Calculated properties

Calculations on a V_Pt (q = 0) center (11-fold site) in LaPt5Sb [P-1, no. 2] (supercell size: 42 atoms, reference: pure elements) with GGA-PBEsol yield a formation energy of 1.7 eV.
With HSE, we obtain for a Ge_Si center (site 2 of 2) in W2TiSi2C5 [R3m, no. 160] (1 in every 8 substituted) (remark: doubtful: the cell isn't fully relaxed) a substitution energy of 1.2 eV.
Calculations on Ba3SrTaNbO9 [P3m1] with vdW-DF-C09 (remark: doubtful: the result may have an error that comes from the set-up or the analysis) yield an electron effective mass of 0.74 electron masses.
With r2SCAN+SOC, we obtain for a V_Zr (q = 0) center (13-fold site) in Zr6MnSn2 [P-62m, no. 189] (supercell size: 27 atoms, reference: pure elements) (remark: doubtful: it includes the strain energy of another functional's geometry) a formation energy of 2.5 eV.
With vdW-DF3-opt2, we obtain for VPd(100) surface [Pnma, no. 62] (film thickness 4.6 Å) a density of states within about 0.2 eV of the Fermi level of 0.989 states/eV per atom.
With GGA-PBEsol, we obtain for KCl3(001) surface [P-1, no. 2] (film thickness 7.6 Å) an ionization energy of 7.1 eV.
Calculations on AgCuAu2Sn2(100) surface [Immm, no. 71] (film thickness 4.0 Å) with r²SCAN yield a mean distance to the nearest neighbour of 2.674 Å, a distance between the film's outermost nuclei of 3.420 Å and a shortest distance between two atoms of 2.630 Å.
With GGA-PBEsol, we obtain for La4SiAs2Se [P2/m, no. 10] a bulk modulus of 69 GPa.
With r2SCAN-L, we obtain for Co2PtNi2Al5 [P4mm] a density of states within about 0.4 eV of the Fermi level of 0.473 states/eV per atom.
With rMS-RPBEl, we obtain for Cs4BaSrCd2As4 [I-42m] an electron effective mass of 0.16 electron masses.
With r2SCAN+SOC, we obtain for BaSr2Pd(001) surface [Cmcm, no. 63] (film thickness 10.4 Å) a work function of 2.5 eV.
With GGA-PBEsol, we obtain for InMnI3 [C2/m, no. 12] (remark: not the ground state) a magnetic moment of 1.0 μB per atom.
With rVV10, we obtain for Zr2NbSe6 [C2/m, no. 12] a formation energy of -1.1 eV per atom.
With GGA-PBEsol, we obtain for a Ti_Cu (q = 0) center in Heusler TiCu2In [Fm-3m, no. 225] (32-atom supercell) a density of states within about 0.4 eV of the Fermi level of 0.581 states/eV per atom.
With N12, we obtain for NaCuMnSe2 [Cm, no. 8] a largest spin moment on one atom of 3.924 μB.
With LDA, we obtain for a V_P (q = 0) center in B4P2AsSb [P-4m2, no. 115] (supercell size: 32 atoms, reference: pure elements) (remark: doubtful: it includes the strain energy of another functional's geometry) a formation energy of 4.6 eV.
With r²SCAN, we obtain for SrMgAg2In2 [P-3m1, no. 164] a density of states within about 0.2 eV of the Fermi level of 0.395 states/eV per atom.
With LDA, we obtain for LaScSe2(11-20) surface [R-3m, no. 166] (film thickness 15.9 Å) (remark: doubtful: it includes the strain energy of another functional's geometry) a surface energy of 1.0 J/m².
Calculations on Co8Al3Si5 [P1, no. 1] with HSE yield a density of states within about 0.4 eV of the Fermi level of 0.103 states/eV per atom, a spin polarisation near the Fermi level of 92.76 % and a largest spin moment on one atom of 0.937 μB.
With PBEsol+DMFT, we obtain for Rb3Mn2Br7 [I4/mmm, no. 139] (remark: not the ground state) a largest lasting moment of a d shell in the paramagnet of 4.856 μB and a largest instantaneous moment of a d shell of 4.870 μB.
Calculations on Sc4Rh3Cu [P4/mmm] with SevenNet-l3i5 (machine-learned potential) yield a bulk modulus of 121 GPa.
Calculations on ScGa2AlO6 [C2/c] with HSE yield a lattice constant a of 9.403 Å, a lattice constant b of 8.888 Å, a lattice constant c of 5.198 Å, a density of 4.751 g/cm³, a mean distance to the nearest neighbour of 1.860 Å and a β of the conventional cell of 98.44 °.
With GGA-PBEsol, we obtain for a (0001) film of RuIr2Co2 (about 10 Å thick (on the ordered crystal's own axes), with Cu for the outermost Ir) a calculated band gap of 0.0 eV.
With r²SCAN, we obtain for PtAu3(11-20) surface [P-6m2, no. 187] (film thickness 4.2 Å) a mean distance to the nearest neighbour of 2.721 Å, a distance between the film's outermost nuclei of 2.808 Å and a shortest distance between two atoms of 2.496 Å.